crystal  symmetry  system  method  remark  substitution energy [eV]
SD-Li2PNO2  -  Si substituting for P (Si_P), 1 in 6  PBE  doubtful: it includes the strain energy of another functional's geometry  1.0
HfTiSe4  P-3m1  V substituting for Ti, 1 in 4  PBE+D3(BJ)  -  1.6
cubic Li2RhGa  F-43m  Pd substituting for Rh (Pd_Rh), 1 in 8  PBEsol  doubtful  -0.3
cubic K2TaNbO6  Fm-3m  Na substituting for K (Na_K), 1 in 8  r2SCAN  doubtful: the cell's symmetry or starting geometry may have kept it from a lower structure  0.2
orthorhombic Ge3Si4  Imm2  B substituting for Si (B_Si) (site 6 of 8), 1 in 16  PET-OMAD-S (machine-learned potential)  -  0.5
monoclinic ordered Si0.5Ge0.5  P21  B substituting for Si (B_Si) (site 7 of 8), 1 in 16  r²SCAN+rVV10+SOC  doubtful: it includes the strain energy of another functional's geometry  0.8
trigonal ordered Sn0.5Si0.5C  P3m1  Sb substituting for Sn (Sb_Sn) (site 1 of 2), 1 in 8  PET-MAD-S 1.6 (machine-learned potential)  -  0.3
monoclinic ordered W0.875Mo0.125  C2/m  Ta substituting for W (Ta_W) (site 3 of 4), 1 in 21  MACE-MPA-0 (machine-learned potential)  -  -0.6
rhombohedral YSc5In2N8  R3m  S substituting for N (S_N) (site 7 of 8), 1 in 24  SevenNet-0+D3(BJ) (machine-learned potential)  -  0.6
tetragonal LuRu2Si2  I4/mmm  Ge substituting for Si (Ge_Si), 1 in 10  PET-OMat-S (machine-learned potential)  -  0.7
rhombohedral ordered ZnS0.5Te0.5  R3m  Al substituting for Zn (Al_Zn) (next to 3 S and 1 Te), 1 in 14  PBEsol  -  0.7
Ga2AlAs3  Cm  Se substituting for As (next to 1 Al and 3 Ga), under -1% of biaxial strain in the (001) plane, 1 in 15  PBE  doubtful: it includes the strain energy of another functional's geometry  0.5
antiperovskite Y3TlC  Pm-3m  Ga substituting for Tl, 1 in 8  MACE-MPA-0 (machine-learned potential)  -  0.0
monoclinic ordered GaAs0.875Sb0.125  Cm  Zn substituting for Ga (Zn_Ga) (site 4 of 8), 1 in 24  optB88-vdW  doubtful: it includes the strain energy of another functional's geometry  0.5
tetragonal Ba2LaCu3O6  P4/mmm  K substituting for Ba (K_Ba), 1 in 4  PET-OMat-S (machine-learned potential)  -  3.1
monoclinic Pt2Ni2SiGe3  Pm  Zn substituting for Pt (Zn_Pt) (next to 5 Ge, 4 Ni and 1 Si), 1 in 8  r²SCAN+rVV10  doubtful: it includes the strain energy of another functional's geometry  2.0